Simulation summary

[hybrid DFT (HSE06)] TbSnO3Cl (space group C2/m) (remark: 4f levels left out): computed minimum direct band gap = 4.97 eV